niobium disilicide [P6₂22, #180], interstitial Si by r2SCAN (remark: not checked against measurements) => in-plane migration volume ΔV_m (basal plane) -1.3 Å^3, harmonic TST attempt frequency (Vineyard) for basal-plane hops 18 THz, magnitude of the imaginary frequency at the saddle point for basal-plane migration 3.1 THz
the gas-phase dissociative ionization e⁻ + SiH2(PH3) → SiH2 + PH3⁺ + 2 e⁻ by r2SCAN-D4//ωB97X-D3(BJ) (remark: not checked against measurements) => thermochemical threshold E_th(0 K) 10.93 eV
amorphous oxide with a metal composition of In:Ga:Zn = 3:1:2, O atom (neighbours Zn at 1.99 Å (which has 4 O), Zn at 2.01 Å (5 O), In at 2.08 Å (6 O), Zn at 2.10 Å (5 O); H at 2.04 Å; 2.04 Å from the defect) at interstitial H (charge 0; as H on metal; nearest metals Zn at 1.7 Å, Zn at 1.9 Å, Zn at 2.7 Å, In at 3.0 Å and Zn at 3.1 Å) by r2SCAN (remark: a learned potential made the glass; the structure isn't a minimum in HSE06; this form is never the stable one in HSE06) => s-projected atomic spin population (PAW sphere) 0.009 electrons, n_p↑ − n_p↓ within the atomic PAW sphere 0.100 electrons
bare monoclinic HfO2(-111), ordered monolayer of the carboxylic acid C3H6O2 (R-COOH → RCOO* + H*, R = ethyl, H* on a surface anion) by r2SCAN+rVV10 on rev-vdW-DF2 geometries (remark: not checked against measurements; a small difference, which magnifies errors) => ΔE per added molecule (2.29 → 4.58 molecules/nm², ΔE < 0 favorable) -1.8 eV
ZrCl₄ on α-cristobalite SiO₂(101) with 4.9 single silanols per nm², coverage 0.61 per nm², intact by RPA+rSE@PBEsol//r2SCAN+rVV10 (remark: not checked against measurements) => adsorption energy (negative if bound) -1.10 eV
*CHC → *CH + *C on C49-TiSi₂(021) (Si-terminated, cell axes a < c < b) by rev-vdW-DF2 (remark: not checked against measurements) => reaction energy for separately adsorbed reactants and products -0.67 eV
clean Re(0001), etch step HF(g) → F (on 3 Re) + H (on 3 Re) (HF breaking its H-F bond), 1.05 nm² cell by transition-state theory on RPBE//r2SCAN+rVV10 (remark: not checked against measurements) => common logarithm of the reaction frequency per free site in s⁻¹ at 25 °C, gas supplied at 1 Torr -1.6, common logarithm of the reaction frequency per free site in s⁻¹ at 250 °C, gas supplied at 1 Torr 0.4, common logarithm of the reaction frequency per free site in s⁻¹ at 600 °C, gas supplied at 1 Torr 1.6
Co segregant at the Ta-terminated Cu(111)/WC-type TaN(0001) coincidence interface, one solute atom per 0.66 nm², matched at 4:3 surface cells, rotated by 30°, TaN strained by -0.6% and -0.6% by r2SCAN (remark: this method missed its lab check; an idealized interface, with no sites tried inside the TaN; the host has moments that may be an artifact; the conductor would break within itself first) => change in Griffith work of interfacial separation per solute atom (Rice-Wang, negative if embrittling), solute on the copper fracture surface 0.31 eV, ΔW_sep (solute on the Cu fracture surface) 0.07 J/m2
CH₃OH adsorbate on the Co/Si-terminated CoSi(100) facet by optB88-vdW//rev-vdW-DF2 (remark: the same calculation in rev-vdW-DF2 missed its lab check) => adsorption energy E_ads (negative = bound) -0.85 eV, energy of formation from CH₄(g), H₂O(g) and H₂(g) 0.30 eV
C-type yttrium oxide, K in an interstitial position by r2SCAN (remark: this charge state isn't settled) => Q_Bader(K), q = +1 0.73 e, Q_Bader(K), q = -1 0.71 e
gas-phase reaction Ir(MeCp)(cod) + H2 → IrH(cod) + MeCpH, cod: 1,5-cyclooctadiene by PBE0-D3(BJ) (remark: not checked against measurements) => enthalpy of reaction at 298 K 233.2 kJ/mol, reaction entropy at 298 K and 1 bar 80 J/(mol K)
diamond cubic silicon, O in an interstitial position neighboring H in an interstitial position, charge 0, spin 1/2, about Cs symmetry, nucleus: Si with 4 Si at 2.35 to 2.36 Å, 5.68 Å from the atom with the most spin, mean of 2 alike by PBEsol on HSE06 geometries (remark: this charge is never the stable one; probably depends on the cell's size) => Voronoi spin population of the atom 0.015 electrons